| compound | system | functional | remark | core-level Ga 2p3/2 binding energy (from the vacuum level of the adsorbate-free surface, calibrated to one measured line) [eV] |
|---|---|---|---|---|
| a-InGaZnO4 with OH coverage of 6.9 nm⁻² | surface Ga atom (bonded to 5 O; 2.7 Å below the adsorbate-free surface's top heavy atom) beside intact adsorbed AlCl3, adsorbed at a surface density of 0.86 × 10¹⁴ per cm² | PBEsol ΔSCF on r²SCAN+rVV10 geometries | its lab check passed, but had no case like this; one small patch, and a learned potential made the glass; the surface is metastable, as it has a lower form; its calibration, in a metal, may not carry over; a bond of the surface opens | 1122.03 |